Computed values

Q: What does rev-vdW-DF2//r2SCAN+rVV10 give for the reaction Ge2H6(g) + H* → GeH3* + GeH4(g) (exchange with a surface group; the two bonds swap partners) at a surface Si atom on H-covered Si(001)-2×1, strained by −3.0% in its plane (2.22 nm² surface cell) (remark: not checked against measurements)?
A: The adsorption energy before reaction (negative if bound) is -0.29 eV, the reaction energy (from the separated reactants to the separated products) is -0.16 eV, the reaction energy (from the separated reactants to the adsorbed products, before desorption) is -0.32 eV and the desorption energy of the gaseous product is 0.16 eV.

Q: What does ωB97M-V//r2SCAN+rVV10 with a CCSD(T) cluster correction give for the reaction O-Zr(NMe2)3* + NH3 → O-Zr(NH2)(NMe2)2* + HNMe2 (co-reactant's ligand exchange; following O-H* + Zr(NMe2)4 → O-Zr(NMe2)3* + HNMe2; the grafted Zr is bonded to one O and one OH of the surface) on silanol-terminated SiO2(101) in the α-cristobalite structure, αOH = 4.9 OH/nm² (single silanols only) (1.63 nm² surface cell) (remark: not checked against measurements)?
A: The adsorption energy before reaction (negative if bound) is -0.79 eV.